Simulation summary

Pb₃STeSe in C2/m, +2.4% biaxial strain in the (100) plane, other dimensions held / r2SCAN+rVV10 / electron effective mass: 0.16 m_0